Simulation summary

1. reduced-density amorphous InGaZnO4 (ρ = 4.75 g cm⁻³), O atom (bonded to 1 Ga and 2 Zn; 3.47 Å from the defect) at interstitial H (charge -1; as a hydroxyl; nearest metals Ga at 2.3 Å, Zn at 2.5 Å, Ga at 2.7 Å, Ga at 2.8 Å and Zn at 3.0 Å): LAK on r²SCAN geometries (remark: such values missed their lab check; a learned potential made the glass; it may ionize in a larger cell; metals trap two of the electrons, and in HSE06 such forms are almost never as stable as charge +1; includes a lasting rearrangement of the glass) quadrupole coupling C_Q of ¹⁷O 3.37 MHz
2. amorphous In-Ga-Zn oxide (In:Ga:Zn = 1:3:6), Zn atom (bonded to 4 O; 3.71 Å from the defect) at an O vacancy (charge 0; the missing O was bonded to 4 Zn; nearest metals Zn at 1.6 Å, Zn at 1.7 Å, Zn at 1.8 Å, Zn at 1.9 Å and Zn at 2.7 Å): LAK on r²SCAN geometries (remark: such values missed their lab check; a learned potential made the glass) quadrupole coupling C_Q of ⁶⁷Zn 26.3 MHz
3. gas-phase reaction CH3CH2OH + Si(OCH3)(OSiH3)3 → Si(OH)(OSiH3)3 + CH3CH2OCH3, second reactant: a molecular model of a methoxy group; surface modeled: silica: transition-state theory with Eckart tunneling on PW6B95-D3(BJ)//ωB97X-D3(BJ) (remark: not checked against measurements) log10 of the rate constant in cm³ molecule⁻¹ s⁻¹ (100 °C, high-pressure limit) -53.3, log10 of the rate constant in cm³ molecule⁻¹ s⁻¹ (200 °C, high-pressure limit) -45.3, log10 of the rate constant in cm³ molecule⁻¹ s⁻¹ (300 °C, high-pressure limit) -40.1, log10 of the rate constant in cm³ molecule⁻¹ s⁻¹ (400 °C, high-pressure limit) -36.3
4. reaction PhEt* → cyclo[C(CH2CH2)CHCHCHCHCH]* + H* on Ru(10-15), PhEt: ethylbenzene: harmonic transition-state theory on r²SCAN+rVV10//rev-vdW-DF2 (remark: the same calculation in rev-vdW-DF2 missed its lab check on barriers) log10 of the forward rate constant in s⁻¹ (200 °C) 9.2, log10 of the forward rate constant in s⁻¹ (300 °C) 9.7, log10 of the forward rate constant in s⁻¹ (400 °C) 10.1, log10 of the backward rate constant in s⁻¹ (300 °C, per site at unit coverages) 5.9, log10 of the reaction probability per collision from the gas (300 °C) 0.0
5. SrNi2As2 (I4/mmm), r2SCAN-relaxed structure: r²SCAN + SOC + Boltzmann transport with a constant mean free path (remark: the same calculation in r2SCAN missed its lab check; so anisotropic that a polycrystal's value can lie far from the mean) ordinary weak-field Hall coefficient at 295 K (negative if electron-like) (field along a) 0.223 ×10⁻¹⁰ m³/C, ordinary weak-field Hall coefficient at 295 K (negative if electron-like) (field along c) -0.221 ×10⁻¹⁰ m³/C, ordinary weak-field Hall coefficient at 295 K (negative if electron-like) (averaged over directions) 0.075 ×10⁻¹⁰ m³/C
6. otherwise H-covered Si(110), reaction CH3* + H* → CH4(g) (recombinative desorption) at two bonded surface atoms (Ge-CH3 and Ge-H), 1.25 nm² cell: HSE06-D3(BJ)//r²SCAN+rVV10 with a CCSD(T) cluster correction (remark: not checked against measurements) reaction energy (to the separated products) 1.17 eV, reaction energy (to the adsorbed products, before desorption) 0.99 eV, desorption energy of the gaseous product 0.18 eV
7. cubic BAs, boron-site carbon: r²SCAN Bader charge of the C atom (defect charge +1) -0.99 e, Bader charge of the C atom (defect charge 0) -0.95 e
8. H2O2-mediated oxidation of the SiGe model compound SiH2(GeH3)–H at the Si–H bond in water, 3 additional explicit water molecules, 1 M etchant, stepwise oxidation: DLPNO-CCSD(T)/CBS//B3LYP-D4 plus ωB97M-V/SMD solvation (remark: this method missed its lab check) Gibbs energy barrier at 25 °C (largest rise from the reactants or any minimum reached first) 140.9 kJ/mol, log10 of the Eyring rate per bond in s⁻¹ (25 °C, 1 mol/L of etchant) -11.9
9. Cl in place of one Si atom 4.5 Å below the Si-terminated CoSi2(111) surface: rev-vdW-DF2 height of Cl above the clean surface's top atoms -4.58 Å, displacement of Cl from the lattice site 0.04 Å, distance from Cl to the nearest Co 2.28 Å, distance from Cl to the nearest Si 2.75 Å, Bader charge of Cl -0.50 e, largest displacement of a host atom 0.21 Å
10. amorphous Ga2O3, O atom (bonded to 3 Ga; 2.62 Å from the defect) at interstitial H (charge -1; as a hydroxyl; nearest metals Ga at 2.4 Å, Ga at 2.5 Å, Ga at 2.5 Å, Ga at 2.6 Å and Ga at 2.7 Å): r²SCAN (remark: not checked against measurements; a learned potential made the glass; metals trap two of the electrons, and in HSE06 such forms are almost never as stable as charge +1; includes a lasting rearrangement of the glass; without the cell's charged background, about 0.2 eV higher per unit of positive charge; with the core hole its sign may differ) initial-state O 1s binding-energy shift (relative to its element's mean in the defect-free film) -0.14 eV, initial-state O 1s binding-energy shift (relative to the same atom without the defect) -0.40 eV
11. amorphous indium zinc oxide with an atomic In:Zn ratio of 1:1, Zn atom (bonded to 4 O at 1.96 to 2.27 Å), melt-quench model no. 3, without defects: HSE06 on r²SCAN geometries (remark: such values missed their lab check; a learned potential made the glass; the sign means little, as η is near 1) quadrupole coupling C_Q of ⁶⁷Zn -21.7 MHz
12. SiFI on Si-terminated MnP-type RhSi(011), axes b < a < c: r²SCAN+rVV10//rev-vdW-DF2 (remark: the same calculation in rev-vdW-DF2 missed its lab check) formation energy (against HF(g), SiH4(g), HI(g) and H2(g)) -3.50 eV
13. gaseous ZrF4(NMe3)⁻, doublet, anion of: tetrafluoro(trimethylamine)zirconium: ωB97X-D3(BJ) (remark: the ion is at best metastable) largest F-Zr-N angle 155 degrees
14. the aqueous cleavage of the Ge-O bond of Ge(OH)F2-OGe(OH)3 (a cluster model of GeO2) by HF, 3 further explicit waters, etchant at 1 mol/L, associative path: ωB97M-V/SMD//B3LYP-D4 (remark: this method missed its lab check) Gibbs energy of the reactant complex relative to the separated reactants (25 °C) 20.4 kJ/mol, Gibbs energy of the first intermediate relative to the separated reactants (adduct, 25 °C) -17.9 kJ/mol, Gibbs energy of the second transition state relative to the separated reactants (Ge-O forms, 25 °C) 8.9 kJ/mol, Gibbs energy of the second intermediate relative to the separated reactants (adduct, 25 °C) -18.2 kJ/mol, Gibbs energy of the third intermediate relative to the separated reactants (adduct, 25 °C) -12.7 kJ/mol, Gibbs energy of the fourth intermediate relative to the separated reactants (adduct, 25 °C) -2.9 kJ/mol
15. free-standing Hf0.5Zr0.5O2 slab (parent phase: monoclinic P21/c, orientation: (110), cation layers: 10), alternating Hf and Zr planes, bare surfaces: r²SCAN+rVV10 (remark: not checked against measurements) effective coordination number in cation layer 7 (counted from the face with the higher vacuum level) 6.7, effective coordination number in cation layer 8 (counted from the face with the higher vacuum level) 6.7, effective coordination number in cation layer 9 (counted from the face with the higher vacuum level) 6.5, effective coordination number in cation layer 10 (counted from the face with the higher vacuum level) 5.3
16. Re_Mo + H adatom pair in a suspended 2H-MoS2 monolayer: dielectric-dependent range-separated hybrid r²SCAN (remark: such values missed their lab check) transition level above valence band (+2/+1) 0.46 eV, transition level below conduction band (+2/+1) 2.30 eV, transition level relative to the vacuum level (+2/+1) -6.20 eV, transition level above valence band (+1/0) 1.04 eV, transition level below conduction band (+1/0) 1.72 eV, transition level relative to the vacuum level (+1/0) -5.62 eV
17. zinc-blende InP, phosphorus vacancy, overall spin moment 1 μB when the defect charge is 0, 0 μB when it is -1: r²SCAN (remark: one charge is never the lowest (negative U); this method missed its lab check) transition level above valence band (0/-1) 0.69 eV, transition level below conduction band (0/-1) 0.34 eV
18. hexagonal La2O3 (P-3m1), interstitial Ru: G0W0 from r²SCAN + r²SCAN relaxation energies (remark: a lower state may be missing; less sure for a partly filled d or f shell; r2SCAN misplaces the host's 4f levels; the host's gap may be too narrow; not converged with the cell's size; not checked against measurements) transition level above valence band (+3/+2) 1.72 eV, transition level above valence band (+2/+1) 3.43 eV, transition level above valence band (+1/0) 3.95 eV
19. bare Cu(111) surface, Hf(NO3)4 adsorbed on a full inhibitor layer of butanethiol (bound by BuSH → C4H9S* + ½ H2; 6.1 per nm²), surface cell area 1.48 nm²: r²SCAN+rVV10 shortest distance from the molecule's O to an inhibitor's H 2.61 Å, height of the precursor's Hf above the undisturbed layer's top heavy atom 4.0 Å, net Bader charge of the adsorbed molecule -0.33 e
20. SiCl2F adsorbed on the Ni/Si-terminated NiSi(111) surface: r²SCAN+rVV10//rev-vdW-DF2 (remark: the same calculation in rev-vdW-DF2 missed its lab check) formation energy (against HF(g), SiH4(g), HCl(g) and H2(g)) -4.15 eV
21. CuAu-I GaAlAs2, arsenic-site silicon, atomically ordered alloy: HSE (remark: may be too deep; not checked against measurements) transition level above valence band (0/-1) 0.20 eV, transition level below conduction band (0/-1) 1.65 eV
22. cleavage of the In–O bond by HCl in water for the In(OH)F(H2O)-OIn(OH)2(H2O) cluster model of In2O3, 3 extra explicit H2O, [preassociated etchant] = 1 M, via initial coordination of the entering group to the metal: ωB97M-V/SMD//B3LYP-D4 (remark: this method missed its lab check; the metal has fewer neighbors than in many solids, so may react far more easily than its film; the metal may hold too few waters; ωB97M-V's barriers on metals are below measured ones; forms with a further bridge, which can be much lower, were left out) gas-phase electronic part of the Gibbs energy barrier at 25 °C 89.2 kJ/mol, continuum solvation part of the Gibbs energy barrier at 25 °C -45.2 kJ/mol, zero-point part of the Gibbs energy barrier at 25 °C -0.1 kJ/mol, thermal enthalpy part of the Gibbs energy barrier at 25 °C -1.9 kJ/mol, entropic (-TΔS) part of the Gibbs energy barrier at 25 °C 2.9 kJ/mol
23. amorphous In-Ga-Zn oxide (In:Ga:Zn = 1:1:2), Zn atom (neighbours O at 1.93, 1.94 and 2.23 Å; nearest metal Zn at 2.61 Å; 1.74 Å from the defect) with the most spin in its sphere at an O vacancy (charge +1; the missing O was bonded to 1 In, 1 Ga and 2 Zn; nearest metals Zn at 1.7 Å, Zn at 2.0 Å, In at 2.3 Å, Ga at 2.9 Å and Ga at 3.7 Å): HSE06 on r²SCAN geometries (remark: a learned potential made the glass; this form is never the stable one in HSE06) net s spin on the atom (in its PAW sphere) 0.084 electrons, net p spin on the atom (in its PAW sphere) 0.066 electrons, net d spin on the atom (in its PAW sphere) 0.005 electrons
24. one N atom replacing one O atom in amorphous In-Zn oxide (In:Zn atomic ratio 2:1), at the oxygen site whose three bonds to indium measured 2.05, 2.11 and 2.13 Å before defect formation: HSE (remark: a learned potential made the glass; not checked against measurements, and a related check on crystals missed; a single hole may be bound too weakly; one site in one model) transition level below conduction band (+1/0) 0.65 eV, transition level below conduction band (0/-1) 0.34 eV, transition level above valence band (+1/0) 1.32 eV, transition level above valence band (0/-1) 1.64 eV